DFT results

DFT-PBEsol predicts that the rhombohedral Ti2GaC(11-20) surface (R-3m, no. 166) (7.6 Å thick) has a surface energy σ of 2.65 J/m2.